Calculated properties

Crystal	Space group	Theory	Result
triclinic Ag2Mn3(P2O7)2	P-1	r²SCAN+U	mean electron effective mass 0.87 electron masses
hexagonal NaLaGa4	P-6m2	r²SCAN	nearest neighbours (Ga–Ga) 2.65 Å; nearest neighbours (Na–Ga) 2.94 Å; nearest neighbours (La–Ga) 3.08 Å